Calculations on AlGaCa [Pnma] with r²SCAN yield a magnitude of the Ga quadrupole coupling constant of 6.88 MHz, a highest pure quadrupole resonance frequency of gallium of 3.46 MHz, an electric field gradient (EFG) Vzz at aluminum nuclei of 1.02 ×10²¹ V/m², an asymmetry parameter η of the Al EFG tensor of 0.38, a magnitude of the Al quadrupole coupling constant of 3.61 MHz and a highest pure quadrupole resonance frequency of aluminum of 1.05 MHz.